DFT results

crystal  symmetry  case  method  remark  isotropic ⁹¹Zr hyperfine coupling a [MHz]
monoclinic zirconia  P2_1/c, monoclinic  (Ge_Zr + Y_Zr) complex, charge 0, spin 1/2, about C1 symmetry, nucleus: Zr with 7 O at 2.07 to 2.21 Å, 2.18 Å from the atom with the most spin  HSE06  a lower, rearranged state exists; the isotropic part is numerically unsure by about 3 MHz; the isotropic part lacks core polarization  6.04